First-principles data

With TASK on r2SCAN+rVV10 geometries, we obtain for HfS2 (P-3m1) with Ta on 4.17% of the Hf sites (6.2×10²⁰ cm⁻³) (bulk layered crystal, periodic array of neutral dopants, at the undoped r2SCAN+rVV10 lattice, site symmetry -3m, no spin-orbit coupling) (remark: not checked against measurements; another form is close in energy, and other methods may prefer it) an average energy of the spin-majority Ta d-derived level within the conduction band, referenced to the valence-band maximum of 1.98 eV, an Ed,min − EV for the majority-spin Ta d level in the conduction band of 1.81 eV, a top of the tantalum d level, majority spin, in the conduction band, above the valence band edge of 2.04 eV, an occupancy of the Ta d level in the conduction band, majority spin of 0.0 % and a Ta weight of the majority-spin Ta d level in the conduction band of 41 %.